First-principles data

Crystal & Symmetry & System & Method & Result \\
\hline
CuAlGeTe4 & I-4, No. 82 & neutral missing Te atom (VTe), Te-rich & r²SCAN+rVV10 & defect formation enthalpy ΔHf 2.1 eV \\
CaAg7Cd4Ge4S16 & P1, No. 1 & - & r²SCAN & net magnetic moment μ 0.0 Bohr magnetons per atom \\
Cu2GeSeS2 & Imm2, No. 44 & - & HSE06 & computed lowest direct bandgap 0.72 eV \\
La3U2O10 & Cm & neutral O vacancy & r²SCAN+U & net moment change per monovacancy (ΔM_vac) 2 Bohr magnetons \\
CdBeSe2 & I-42d & - & r²SCAN & formation energy from the elements -0.8 eV per atom \\
Zn3BeO4 & I-42m, No. 121 & - & r²SCAN & ρ 5.40 g/cc; ΔE vs. competing phases 39 meV/atom; E_coh 4.35 eV per atom \\
NaLiGe4O9 & Pca21 & - & HSE06 & computed lowest direct bandgap 4.81 eV; computed energy gap including spin-orbit interaction 4.81 eV; ρ 4.40 g/cc; ΔE vs. competing phases -6 meV/atom \\
HgZn2Se3 & Cc & Sn on Se's site & r²SCAN+rVV10, against HSE06's band edges & depth of the donor charge transition level from the CBM 0.19 eV; acceptor ionization energy 1.25 eV; trap depth of the deepest defect level, relative to the nearest band edge 0.19 eV \\
thallium diphosphate & P-3m1, No. 164 & - & r²SCAN & formation energy from the elements -1.8 eV per atom \\
Hg2Cd2ZnTe5 & C2, No. 5 & - & r²SCAN & ρ 6.52 g/cc; ΔE vs. competing phases 6 meV/atom; E_coh 2.00 eV per atom \\
La4Te2I3 & P-3m1, No. 164 & - & r²SCAN+rVV10 & net magnetic moment μ 0.0 Bohr magnetons per atom \\
hafnium titanate & P-1, No. 2 & temperature: 300, carriers: electrons, doping: 19 & r²SCAN & longitudinal elastic stiffness given to AMSET 283 GPa \\
(110) Mn3Co4Ga surface & Im-3m, No. 229 & slab: large & r²SCAN & E_ads(C) from r2SCAN 1.33 eV; energy of adsorption of CO (r²SCAN meta-GGA) -2.30 eV; E_ads(C) − E_ads(CO) (r²SCAN) 3.63 eV \\
Nb2Cu3Ga & P63/mmc & - & r²SCAN & formation energy from the elements -0.1 eV per atom \\
wurtzite InAs & P63mc & interstitial Mg & the study of a defect (r²SCAN+rVV10, against HSE06's band edges) & formation energy of the defect with the Fermi level at mid-gap, under growth conditions that favour it 0.84 eV; interstitial formation energy at mid-gap (elemental reference) 0.01 eV \\
(100) ZnCoFe4O8 surface & F-43m, No. 216 & - & r²SCAN+U & anion-site hydrogen adsorption energy ΔE_ads -1.11 eV \\